Calculated properties

HISS predicts that the tetragonal NPtScTi2(100) surface in I4/mcm, no. 140 (8.5 Å thick layer) has a calculated Eg of 0.00 eV.
HSE12s predicts that the tetragonal Mn4RhTa5(110) surface in P4/mmm, no. 123 (8.5 Å thick layer) has a workfunction of 4.72 eV.
DFT (PBEsol) predicts that the tetragonal Ge3Hf4Mo(101) surface in I4/mcm, no. 140 (9.3 Å thick layer) has a workfunction of 3.88 eV.
DFT (PBEsol) gives the tetragonal Cr5V4(100) surface in I4/mmm, no. 139 (8.6 Å thick layer) a calculated Eg of 0.00 eV.
BEEF-vdW predicts that an As_Ge center (6-fold site) in rhombohedral Al6Ge5 in R-3c, no. 167 (on 1 of 30 sublattice sites) (remark: doubtful: it includes the strain energy of another functional's geometry) has a substitution energy E_sub of 0.17 eV.
r²SCAN+D3(BJ) predicts that a Cd_Ag center in rhombohedral AgAu3Sn3 in R-3, no. 148 (on 1 of 4 sublattice sites) has a substitution energy E_sub of -0.11 eV.
mBEEF gives the (100) surface of AgSbS in Pnma (6.2 Å film) a calculated smallest direct gap of 0.960 eV.
HSE12s gives the trigonal AgAu2SrZn2(10-10) surface in P-3m1, no. 164 (15.4 Å thick layer) a workfunction of 3.97 eV.
DFT (r2SCAN) predicts that the orthorhombic FeNi5(010) surface in Cmmm, no. 65 (20.8 Å thick layer) has a workfunction of 4.66 eV.
SCAN predicts that Pb substituting for Ru in RuAl2 in I4/mmm (11.1% Pb) has a calculated E_LUMO − E_HOMO of 0.000 eV.
DFT (PBEsol) gives Sc4AsS3 in Cmmm a density of electronic states g(E) within roughly 0.4 eV on either side of the Fermi level of 0.458 states/eV per atom.
HSE06+D3 predicts that monoclinic S2Se4Sn2Zr in C2/m, no. 12 has a mean layer spacing of 6.300 Å.